Simulation summary

Compound & Case & Method & Remark & Phosphorus-hydrogen bond length, charge state 0 [Å] & Phosphorus–hydrogen harmonic stretching wavenumber, charge state 0 [cm-1] & Anharmonic ν̃(P–H) stretch, charge state 0 [cm-1] & Harmonic P-D stretching-mode wavenumber in the 0 charge state [cm-1] & Anharmonic P-D stretching frequency, charge state 0 [cm-1] \\
\hline
substitutional P on the Si site with added H near the HfO₂/Si(001) interface & 0.4 Å into the Si from interface 1, the upper (001) face of Si against HfO2 & r²SCAN & one site in one model; this method missed its lab check & 1.420 & 2308 & 2200 & 1658 & 1603 \\